Computed values

We ran AM05 on Na6Ga2As3P (#8) and found that its calculated band gap is 0.86 eV.
We ran HISS on BaSr (Pm-3m) and found that its calculated band gap is 0.00 eV.
When AlN (F-43m) is measured, the band gap is 5.34 eV (zincblende). When zinc-blende AlN is calculated with evGW0@r2SCAN, the calculated band gap is 5.25 eV.
We ran hybrid DFT (HSE06) on TiZrW2N4 (#38) (on the lattice of TiNbW2N4) and found that its calculated band gap is 0.00 eV.
We ran evGW@r2SCAN on YAlO3 (Pmc21) and found that its calculated band gap is 7.13 eV.
When In4PAs2Sb (#115) is calculated with HISS, the calculated band gap is 0.75 eV.
We ran hybrid DFT (HSE06) on Rb2CaF4 (#139) and found that its calculated band gap is 7.94 eV.
When NaLuO2 (#160) (on the lattice of NaScO2) is calculated with vdW-DF2, the calculated band gap is 4.08 eV.
In experiments on unstrained AgIn2 (C16, I4/mcm), the band gap is 0 eV (a metal, no gap). When phi-AgIn2 (-3% biaxial strain in the (001) plane, other dimensions held) is calculated with hybrid DFT (HSE06), the calculated band gap is 0.00 eV.
We ran hybrid DFT (HSE06) on gamma''-NbNi3 (+2% uniaxial strain along [001], other dimensions held) and found that its calculated band gap is 0.00 eV.
We ran HISS on MgAl2O4 (Cmcm) (+0.75% uniaxial strain along [100]) and found that its calculated band gap is 8.43 eV.
We ran r2SCAN0 on antiperovskite Sr3PbO (remark: doubtful: the cell isn't fully relaxed) and found that its calculated band gap is 1.02 eV.
When Zr2AlN (#160) is calculated with vdW-DF2, the calculated band gap is 0.00 eV.
When AlB2N3 (#8) (at 4 GPa) is calculated with DFT-LDA, the calculated band gap is 2.61 eV.
Experiment gives unstrained ZnTe (zinc blende, F-43m) a band gap of 2.25 eV. When zinc-blende ZnTe (-1% biaxial strain in the (001) plane) is calculated with hybrid DFT (HSE06), the calculated band gap is 2.27 eV.
When CsRbK2Zn2O4 (#38) is calculated with hybrid DFT (HSE06), the calculated band gap is 3.24 eV.